Formula, Space group, Case, Method, Remark, Surface energy γ [J m-2], measured
anatase-type zirconia(001) surface, -, 5.4 Å thick film, LDA, doubtful: it includes the strain energy of another functional's geometry, 1.45, "ZrO2 (monoclinic, P21/c): mean surface energy = 1.9 J/m² (surface enthalpy, derived from calorimetric data)"
Nb2Cr2CN(110) surface, P4mm, 8.5 Å thick film, PBE, doubtful: it includes the strain energy of another functional's geometry, 1.95, -
ordered Ti0.5Zr0.5N(110) surface, P4/mmm, 11.0 Å thick film, optB86b-vdW, doubtful: it includes the strain energy of another functional's geometry, 1.66, -
BaCuO2, Cmcm, "(001) surface, 8.0 Å film", MACE-MPA-0 (machine-learned potential), -, 0.56, -
LiAlO2, P41212, "(001) surface, 4.7 Å film", RPBE, doubtful: it includes the strain energy of another functional's geometry, 1.65, -
bismuth phosphide(11-20) surface, R3m, 8.1 Å thick film, PBEsol, -, 0.48, -
In3AsSb2(11-20) surface, P3m1, 6.8 Å thick film, LDA, doubtful: it includes the strain energy of another functional's geometry, 0.58, -
zirconium molybdenum nitride ZrMoN2, P-6m2, "(11-20) surface plane, 4.5 Å thick film", LDA, doubtful: it includes the strain energy of another functional's geometry, 2.13, -
Hf3C2N(001) surface, I4/mmm, 13.7 Å thick film, WC, doubtful: it includes the strain energy of another functional's geometry, 2.00, -
LaBC(100) surface, I4mm, 8.0 Å thick film, PBEsol, -, 0.53, -
L1₁-ordered PtCu(10-10) surface, -, 4.7 Å thick film, PET-MAD-S 1.6 (machine-learned potential), -, 2.09, -
ordered TaAs0.5P0.5(11-20) surface, P-6m2, 10.0 Å thick film, PET-MAD-S 1.6 (machine-learned potential), -, 2.34, -